When Ta3Mo2 (R-3m) is calculated with r²SCAN, the cell parameter a is 4.529 angstrom and the unit cell dimension c is 14.29 angstrom. When an atomically thin sheet of arsenic(III) oxide is calculated with WC, the ionization potential is 5.93 eV. When a monoclinic Ni₃AgSn₂Bi(010) slab (#8) (film 4.2 angstroms in thickness) is calculated with DFT-LDA (remark: doubtful: it includes the strain energy of another functional's geometry), the surface energy σ is 1.09 J m-2. When a neutral Y vacancy in Y2Ni4Ga3Si (P-4m2) (30-atom cell) is calculated with HSE, the DOS near EF (about ±0.4 eV) is 0.463 states/eV per atom. We ran GGA-PBEsol on titanium on the hafnium site (Ti_Hf) in tetragonal HfPd₅Al (#123) (x_Ti = 12.5%) and found that its DOS near EF (about ±0.4 eV) is 0.218 states/eV per atom. When Ti₃C₂Si MAX phase is calculated with r2SCAN+D3(BJ)-ATM, the DOS near EF (about ±0.4 eV) is 0.295 states/eV per atom. We ran r2SCANh on tellurium on the iodine site (Te_I) in orthorhombic Li₃BrI₂ (#44) (substituted fraction x = 1/18) and found that its calculated largest eigenvalue gap in the neighborhood of the Fermi level is 3.155 eV, its calculated HOMO-LUMO energy gap ΔEHL is 1.530 eV, its net spin magnetisation per cell is 1 μB and its highest spin moment of any atom is 0.559 μB. We ran HSE on the (001) surface of In2Se (C2/m) (12.2 Å film) and found that its CBM depth below vacuum is 3.73 eV. When the (010) surface of Al3BNP3 (Cm) (7.0 Å film) is calculated with HSE, the calculated E_gap is 1.93 eV. When a neutral P vacancy (site 4 of 4) in Ga6P4AsSb (Pm) (24-atom cell) is calculated with DFT-LDA, the calculated HOMO-LUMO energy gap ΔEHL is 0.000 eV. When a tetragonal Sr₂MgAu(110) slab (#123) (film 13.4 angstroms in thickness) is calculated with HSE (remark: doubtful), the DOS near EF (about ±0.2 eV) is 0.802 states/eV per atom. We ran r²SCAN on lithium on the nickel site (Li_Ni) in cubic HfNi₄Au (#216) (substituted fraction x = 1/16) and found that its cell parameter a is 6.753 angstrom, its ⟨d⟩ from the doped site to its 6 NNs is 2.388 angstrom and its change in cell volume per atom is 0.187 %. When a rhombohedral PtAuAg₂(11-20) slab (#166) (film 4.2 angstroms in thickness) is calculated with PET-OMat-S (machine-learned potential), the surface energy σ is 1.17 J m-2. When BaMgPb (P4/nmm) is calculated with r²SCAN, the elastic stiffness constant C33 is 46.80 GPa, the elastic stiffness constant C44 is 17.94 GPa, the Voigt-Reuss-Hill Poisson ratio ν_VRH is 0.222, the longitudinal wave velocity of the polycrystalline aggregate is 3.132 km s⁻¹, the S-wave velocity of the polycrystalline material is 1.873 km s⁻¹ and the θD from elastic constants is 190.2 K. We ran HSE on rhombohedral In₄GaAl₃Sb₈ (#160) and found that its calculated largest eigenvalue gap in the neighborhood of the Fermi level is 0.661 eV and its calculated HOMO-LUMO energy gap ΔEHL is 0.661 eV. When neutral antisite hafnium on the gallium sublattice (Hf_Ga) in orthorhombic Hf₃Co₃Ga (#63) (periodic cell with 42 atoms) is calculated with r²SCAN, the DOS near EF (about ±0.4 eV) is 0.756 states/eV per atom. When Zr4ZnN3 (P63/mmc) is calculated with GAM, the DOS near EF (about ±0.4 eV) is 0.423 states/eV per atom. We ran r²SCAN on S substituting for N (site 3 of 3) in Nb2Mo3N5 (P-6m2) (1 in 20) and found that its cell parameter a is 2.923 angstrom, its unit cell dimension c is 14.35 angstrom, its ⟨d⟩ from the doped site to its 6 NNs is 2.338 angstrom and its change in cell volume per atom is 2.189 %. When an orthorhombic tin sesquiselenide(001) slab (#62) (film 7.1 angstroms in thickness) is calculated with MS1 (remark: doubtful: it includes the strain energy of another functional's geometry), the surface energy σ is 0.04 J m-2. When a neutral vacancy on the platinum sublattice (V_Pt) (next to 2 S and 4 Se) in a sheet of Pt₂SSe₃ (periodic cell with 24 atoms) is calculated with TM, the CBM depth below vacuum is 4.88 eV. We ran rev-vdW-DF2 on an atomically thin sheet of rhombohedral tin ditelluride (#166) (number of layers: 1) and found that its mean NN distance is 3.005 angstrom, its vertical distance between the top and bottom atoms is 9.370 angstrom and its cell parameter a is 4.224 angstrom. When the (11-20) surface of CsSrSbBr6 (P312) (11.4 Å film) is calculated with DFT-LDA (remark: doubtful: it includes the strain energy of another functional's geometry), the surface energy σ is 0.22 J m-2. We ran SevenNet-0 (machine-learned potential) on a neutral C interstitial in LaCoC (P42/mmc) (24-atom cell, from the pure elements) and found that its defect formation energy is 0.12 eV. When orthorhombic RuCoCu₄Au₃ (#44) is calculated with GGA-PBEsol, the DOS near EF (about ±0.4 eV) is 0.755 states/eV per atom, the spin polarization ratio near the Fermi energy is -37.99 % and the highest spin moment of any atom is 1.800 μB.